First-principles data

## In2AlAs3 (P63mc), (10-10) surface, 3.6 Å film
HISS results
ionization energy: 5.78 eV

## CaZnSn (No. 62), (001) facet, 4.0 Å thick film
HSE06 results
ionization energy: 3.03 eV

## YAgSe2 (P212121), (001) surface, 6.8 Å film
optB88-vdW results
ionization energy: 6.47 eV

## AgSbTe$_{2}$ (silver antimony ditelluride) (No. 12), (010) facet, 8.6 Å thick film
HSE06 results
ionization energy: 4.49 eV

## Sr$_{2}$NF (strontium nitride fluoride) (No. 227), (001) facet, 7.9 Å thick film
r2SCAN results
ionization energy: 2.49 eV

## BaZrN$_{2}$ (No. 129), (100) facet, 8.3 Å thick film
HSE06 results
ionization energy: 3.21 eV

## Hf$_{3}$Zr$_{2}$S$_{5}$Se$_{5}$ (No. 8), 2D slab, layer count 2
LDA results
remark: doubtful
ionization energy: 5.93 eV

## Ga2Al2P3As (P3m1), (11-20) surface, 3.9 Å film
r2SCAN+D4 results
ionization energy: 6.03 eV